Calculated properties

- the reaction RuCp(CO)2* → RuCp(CO)* + CO* on Ru(10-15): rev-vdW-DF2 dTS(Ru-C), breaking bond 2.31 Å, imaginary frequency of the transition state (magnitude, rigid slab) 167 cm⁻¹, net QTAIM charge on the adsorbate in the transition state -0.94 e, zero-point energy correction to the forward activation energy -0.02 eV